DFT results

crystal & space group & functional & result \\
\hline
BaCa₂MgPd & P4/mmm & DFT-r2SCAN & wavelength of the dip in R(λ) 400 nm; reflectance R(λ_dip) 34 % \\
CeCl₆CuNa & C2/c & r²SCAN+rVV10 & enthalpy of formation -1.90 eV/atom \\
BaCu₅In₂ & Immm & DFT-r2SCAN & NN Cu–Cu separation 2.34 Å; Cu–In nearest-neighbor distance 2.64 Å; Ba–Cu nearest-neighbor distance 3.29 Å \\
LaMgSi₃ & Cmcm & DFT-r2SCAN & interband ε_2 at 0.5 eV 83; interband ε_2 at 0.75 eV 51; interband ε_2 at 1 eV 37; interband ε_2 at 1.25 eV 35; interband ε_2 at 1.5 eV 27; interband ε_2 at 2 eV 15 \\